[HSE06-D3(BJ)//r2SCAN+rVV10] amorphous HfO₂ surface bearing 6.7 OH groups per nm², reaction C6H9* + H2O → BuCCH + OH* at a full inhibitor layer of 1-hexyne (bound by BuCCH + OH* → C6H9* + H2O; 5.0 per nm²), supercell area of 1.19 nm² (remark: r2SCAN+rVV10 missed its lab check on layers' densities and losses; one patch of a glass that a learned potential made; other bonds change too; the reference surface relaxed to a lower form): activation barrier (from the adsorbed state) = 0.84 eV, transition-state energy (relative to the separated reactants) = 0.02 eV, reaction energy (from the separated reactants to the adsorbed products) = -0.94 eV, reaction energy (from the separated reactants to the separated products) = -0.55 eV, desorption energy of the gaseous product = 0.38 eV
[optB88-vdW//r2SCAN+rVV10] H-terminated Si(110) (one H per top-layer Si atom), reaction Si-H* + MoOCl4 → Si-MoOCl3* + HCl, supercell area of 1.25 nm² (remark: r2SCAN+rVV10 missed its lab check on barriers; a lower path may exist; a spin crossing wasn't calculated; an electron probably moves on adsorption; its electronic state is in doubt): activation barrier (from the adsorbed state) = 1.50 eV